## Ir2S3 (Pbcn), (100) surface, ending in S over Ir, from the bulk band edges
HSE06 results
electron affinity: 3.81 eV

## barium antimonate (BaSb$_{2}$O$_{6}$) (#162), (10-10)-oriented surface, top layer half a plane of BaO$_{2}$, then Sb, from the bulk band edges
HSE06 results
electron affinity: 2.92 eV